[PET-MAD-S 1.6 (machine-learned potential)] Au7In3Sn2Bi3 [#156]: heat of formation = -0.04 eV atom⁻¹
[DFT (PBE)] RuCo3Si8 [#65] (remark: doubtful: it includes the strain energy of another functional's geometry): heat of formation = -0.32 eV atom⁻¹